Simulation summary

Crystal & System & Theory & Remark & Binding energy E$_b$ of the carbon 1s level with respect to the vacuum level of the surface without adsorbates (calibrated to one measured line) [eV] \\
\hline
bare AlN (10$\bar{1}$0) substrate & C atom (bonded to H and 2 C) of intact adsorbed acetylacetone (enol), 1.08 nm⁻² coverage & r2SCAN ΔSCF on r2SCAN+rVV10 geometries & its lab check passed, but had no case like this; at best metastable, as a reacted form is lower & 288.88 \\